Computed values

tetragonal RhPt$_{2}$Zn(100) surface (space group I4/mmm, no. 139) (film thickness 7.7 Å) was studied in DFT (PBEsol), where its surface energy equals 2.09 J/m².

Within r2SCAN meta-GGA, hexagonal Ca$_{6}$NiAs$_{2}$(10$\bar{1}$0) surface (space group P$\bar{6}$2m, no. 189) (film thickness 6.8 Å) is found to have a surface energy of 0.54 J/m².